Calculated properties

crystal & case & functional & remark & vacuum level at the polarization's positive face minus that at its negative face [eV] \\
\hline
a free-standing (101) film of 8 cation layers cut from polar orthorhombic (Pca21) HfO2 & polar axis c, with 2 × (OH⁻ added on the positive face and H⁺ added on the negative face) per 36 Å² cell & LDA on r2SCAN+rVV10 geometries & not checked against measurements; sensitive to the arrangement of H & 0.00 \\
unsupported 5-cation-layer (111) slab cleaved from ferroelectric o-ZrO2 (Pca21) & polar axis along c, 1 H2O adsorbed on each surface and 1 H⁺ transferred from the positive to the negative surface per 46 Å² cell & r2SCAN on r2SCAN+rVV10 geometries & not checked against measurements; sensitive to the arrangement of H & 0.01 \\